1. LiInGeO4 (space group Pnma): r2SCAN meta-GGA formation energy per atom -2.0 eV/atom
2. Na3MgF5 (space group P63/mcm, #193): r2SCAN meta-GGA formation energy per atom -3.1 eV/atom
3. Ag3CrO4Cl (space group P4/nmm, #129): r²SCAN+rVV10 formation energy per atom -1.1 eV/atom
4. BiCuS2 (space group Pnma, #62): r2SCAN meta-GGA formation energy per atom -0.4 eV/atom; vs observed: formation enthalpy -138.2 kJ/mol (298 K, EMF)
5. Lu3Pt4Ge4 (space group Immm, #71): r2SCAN meta-GGA formation energy per atom -1.0 eV/atom
6. YTa3N4 (space group P63/mmc, #194): r2SCAN meta-GGA formation energy per atom -1.4 eV/atom
7. CdSbO3 (space group R3, #146): r²SCAN+D4 formation energy per atom -1.4 eV/atom
8. MoOCl (space group P21/m, #11): r²SCAN+rVV10 formation energy per atom -1.5 eV/atom
9. ScOCl (space group Pmmn): HSE06+D3 formation energy per atom -3.2 eV/atom; vs observed: formation enthalpy -957.3 kJ/mol (298 K)
10. Al(IO3)3 (space group P63, #173): r²SCAN+rVV10 formation energy per atom -0.9 eV/atom
11. YCo2 (space group P63/mmc): r2SCAN meta-GGA formation energy per atom -0.1 eV/atom
12. BaC2O5 (space group P2/c, #13): r2SCAN meta-GGA formation energy per atom -2.0 eV/atom
13. CsOs(PO4)2 (space group C2/m, #12): r2SCAN meta-GGA formation energy per atom -2.0 eV/atom
14. Na2GeVO5 (space group P4/nmm, #129): HSE06 hybrid DFT formation energy per atom -2.1 eV/atom
15. FeP2O6 (space group I4122): r²SCAN+U formation energy per atom -2.2 eV/atom
16. Zr3Si2O4 (space group I4/mmm): DFT (PBE) formation energy per atom -2.3 eV/atom
17. ZnIn2S4 (space group P21/m): r²SCAN+rVV10 formation energy per atom -0.8 eV/atom
18. Nb3Bi (space group Pm-3n): r2SCAN meta-GGA formation energy per atom 0.0 eV/atom
19. MgV2O6 (space group I4122, #98): r2SCAN meta-GGA formation energy per atom -2.5 eV/atom; vs observed: MgV2O6 (C2/m): formation enthalpy -526.19 kcal/mol (298 K)
20. MgMn4GeAs2 (space group Aem2, #39): r2SCAN meta-GGA formation energy per atom -0.4 eV/atom
21. Ca4LaMg4In (space group P4/mmm, #123): DFT (PBE) formation energy per atom -0.2 eV/atom
22. Mn3Cl8 (space group C2/m, #12): r²SCAN+rVV10 formation energy per atom -1.5 eV/atom
23. LaBi2O4Cl (space group P4/mmm, #123): r²SCAN+rVV10 formation energy per atom -2.2 eV/atom
24. Na3MnCrS5 (space group C2/m, #12): DFT (PBE) formation energy per atom -0.9 eV/atom